Computed values

Task: estimate the r²SCAN with HSE06's shift result for AgSiSe glass (atomic ratio Ag:Si:Se = 24:21:55) (remark: a learned potential made the glass).
Answer: refractive index at 1550 nm 2.547

Q: What does r²SCAN with HSE06's shift give for amorphous Ge17S53Te30 (remark: a learned potential made the glass)?
A: The refractive index at 1550 nm is 2.720.

Q: What does r²SCAN with HSE06's shift give for GeAsTe glass (atomic ratio Ge:As:Te = 25:38:37) (remark: a learned potential made the glass)?
A: The refractive index at 1550 nm is 4.270.

Q: What does r²SCAN with HSE06's shift give for AsSbTe glass (atomic ratio As:Sb:Te = 11:32:57) (remark: a learned potential made the glass)?
A: The refractive index at 1550 nm is 5.126.

Task: estimate the r²SCAN with HSE06's shift result for SiAsSe glass (atomic ratio Si:As:Se = 40:29:31) (remark: a learned potential made the glass).
Answer: refractive index at 1550 nm 2.862

Task: estimate the r²SCAN with HSE06's shift result for amorphous Si37Ge21Ag5Se37 (remark: a learned potential made the glass).
Answer: refractive index at 1550 nm 3.531

Q: What does r²SCAN with HSE06's shift give for GeSbTeSe glass (atomic ratio Ge:Sb:Te:Se = 15:23:22:40) (remark: a learned potential made the glass)?
A: The refractive index at 1550 nm is 3.416.

Q: What does r²SCAN with HSE06's shift give for SiAsTeSe glass (atomic ratio Si:As:Te:Se = 18:19:18:45) (remark: a learned potential made the glass)?
A: The refractive index at 1550 nm is 2.675.

Task: estimate the r²SCAN with HSE06's shift result for amorphous Ge27Sn15Se58 (remark: a learned potential made the glass).
Answer: refractive index at 1550 nm 3.028

Q: What does r²SCAN with HSE06's shift give for amorphous Ge41Te59 (remark: a learned potential made the glass)?
A: The refractive index at 1550 nm is 4.578.

Task: estimate the r²SCAN with HSE06's shift result for GeSiTe glass (atomic ratio Ge:Si:Te = 27:42:31) (remark: a learned potential made the glass).
Answer: refractive index at 1550 nm 4.189

Task: estimate the r²SCAN with HSE06's shift result for Ga₃Ge₂Te₅ glass (remark: a learned potential made the glass).
Answer: refractive index at 1550 nm 3.979